DFT results

compound  space group  theory  result
full-Heusler MnRu2Sb  -  r²SCAN  C11 328 GPa; C12 153 GPa; C44 122 GPa
monoclinic K3NaO8W2  #15  r²SCAN shifted to the HSE06 gap  RI at 589 nm (almost normal to the bc plane) 1.74; n (E ∥ b, λ = 589 nm) 1.75; refractive index at 589 nm at 6° to the c axis 1.77